Simulation summary

orthorhombic Al2CoNi (No. 51), neutral aluminum-on-nickel antisite (Al_Ni), 32-atom cell by DFT-r2SCAN → electronic DOS in a window of about ±0.4 eV centered on the Fermi energy 0.454 states/eV per atom
(11-20)-oriented 1H-AlCaSi surface, 16.8 Å film by DFT-r2SCAN → WF 4.2 eV